First-principles data

Within DFT-r2SCAN, Ge3SbV12 (Pmmm) is found to have a worst-axis resistivity scaling figure of merit ρ_0 × λ of 14.2 ×10⁻¹⁶ Ω m² and a current spin polarization of 0.0 %.

Within DFT-r2SCAN, Ag5S (Cmmm) is found to have a worst-axis resistivity scaling figure of merit ρ_0 × λ of 25.4 ×10⁻¹⁶ Ω m².

La8S (P-62m) was studied in DFT-r2SCAN, where its worst-axis resistivity scaling figure of merit ρ_0 × λ equals 56.1 ×10⁻¹⁶ Ω m².

Within DFT-r2SCAN, Au2Ho5Sb (I4/mcm) is found to have a worst-axis resistivity scaling figure of merit ρ_0 × λ of 30.8 ×10⁻¹⁶ Ω m².

Within DFT-r2SCAN, Sc2MoGe2 (P4/mbm) is found to have a worst-axis resistivity scaling figure of merit ρ_0 × λ of 49.9 ×10⁻¹⁶ Ω m².

Within DFT-r2SCAN, SnTi2 (Pnma) is found to have a worst-axis resistivity scaling figure of merit ρ_0 × λ of 66.5 ×10⁻¹⁶ Ω m².

Within DFT-r2SCAN, Au2Ba6OPt (P21/c) is found to have a worst-axis resistivity scaling figure of merit ρ_0 × λ of 59.3 ×10⁻¹⁶ Ω m².

Within DFT-r2SCAN, RhCu5Au6 (Immm) is found to have a worst-axis resistivity scaling figure of merit ρ_0 × λ of 12.0 ×10⁻¹⁶ Ω m².

Ca3Sr11 (Immm) was studied in DFT-r2SCAN, where its worst-axis resistivity scaling figure of merit ρ_0 × λ equals 161 ×10⁻¹⁶ Ω m².

Au4Ca2Ge3In (P-4m2) was studied in DFT-r2SCAN, where its worst-axis resistivity scaling figure of merit ρ_0 × λ equals 16.6 ×10⁻¹⁶ Ω m².

Within DFT-r2SCAN, GePd7Sb2 (I4/mmm) is found to have a worst-axis resistivity scaling figure of merit ρ_0 × λ of 25.5 ×10⁻¹⁶ Ω m².

Within DFT-r2SCAN, Mn2Se4Ta (P-1) is found to have a worst-axis resistivity scaling figure of merit ρ_0 × λ of 625 ×10⁻¹⁶ Ω m² and a current spin polarization of 100 %.